rock-salt titanium nitride [Fm-3m, No. 225], (001)-plane biaxial strain: -4.5% by GFN1-xTB (tight binding) -> frequency of the lowest Γ-point optical mode (negative values denote imaginary frequencies) 176.3 cm⁻¹
Fe4CoPd2Ni [R3m] by r²SCAN -> density of electronic states g(E) within roughly 0.2 eV on either side of the Fermi level 0.890 states/eV per atom, degree of spin polarisation around EF -73.52 %, maximum local spin moment 3.139 μB